Computed values

When CrVO4-type TiPO4 (Cmcm) is calculated with r2SCAN+U, the titanium 3d occupation number per atom is 2.1, the VBM-referenced center of mass of the occupied Ti 3d partial DOS is -2.98 eV, the phosphorus 3p occupation number per atom is 1.0, the VBM-referenced center of mass of the occupied P 3p partial DOS is -7.23 eV, the oxygen 2p occupation number per atom is 5.0 and the VBM-referenced center of mass of the occupied O 2p partial DOS is -4.92 eV.
When Ta3Nb4Mo2 intermetallic (C2/m) is calculated with r2SCAN, the intensity reflection coefficient at 450 nm is 55 %, the intensity reflection coefficient at 550 nm is 55 %, the intensity reflection coefficient at 633 nm is 57 % and the intensity reflection coefficient at 650 nm is 57 %.
We ran r2SCAN on Y2MnO2Se2 (C2/m) and found that its largest magnetic moment from the spin density integrated over an atomic sphere is 3.91 μB.
When cesium silver titanium sulfide (Cs2Ag2TiS4) (P42/mcm) is calculated with r2SCAN+rVV10, the S quadrupolar coupling magnitude is 7.78 MHz and the highest nuclear quadrupole resonance frequency of sulfur is 4.08 MHz.
When PdPt2B2 (Cc) is calculated with r2SCAN, the palladium electric field gradient (Vzz) is -8.44 ×10²¹ V/m², the electric field gradient asymmetry η at the palladium nucleus is 0.03, the Pd quadrupolar coupling magnitude is 135 MHz and the highest nuclear quadrupole resonance frequency of palladium is 40.4 MHz.
When sodium calcium yttrium hydride (NaCaYH6) (P-6) is calculated with r2SCAN, the n-type DOS effective mass is 3.0 m₀, the effective density of states for electrons at T = 300 K is 1.3e+20 cm⁻³, the gap to the next-higher conduction band is 0.56 eV, the hole effective mass mh* is 1.8 m₀, the valence band DOS mass is 4.6 m₀ and the effective DOS Nv (T = 300 K) is 2.5e+20 cm⁻³.
We ran r2SCAN+rVV10 on C28H28CdCl2N8 (P-1) and found that its second-order elastic constant C44 is 2.0 GPa, its second-order elastic constant C55 is 10.2 GPa, its second-order elastic constant C66 is 6.9 GPa, its second-order elastic constant C14 is -2.7 GPa, its second-order elastic constant C15 is -0.3 GPa and its second-order elastic constant C16 is -5.5 GPa.
We ran r2SCAN on La2Mg3Pt2Al intermetallic (Cm) and found that its second-order elastic constant C11 is 114 GPa, its second-order elastic constant C12 is 51.5 GPa, its second-order elastic constant C13 is 39.1 GPa, its second-order elastic constant C22 is 109 GPa, its second-order elastic constant C23 is 62.6 GPa and its second-order elastic constant C33 is 94.4 GPa.